{"compound": "Ge(100)-(2×1), with one Cl on each dimer atom", "system": "etch step (*Ge)2GeCl2 + HF(g) → (*Ge)GeCl2F + *GeH (HF breaking the Ge-Ge back bond; once the site has reacted with 1 Cl2), 1.28 nm² cell", "method": "r2SCAN+rVV10", "remark": "includes the strain of a crowded layer", "length of the new Ge-F bond in the product [Å]": 1.78, "length of the new Ge-H bond in the product [Å]": 1.54}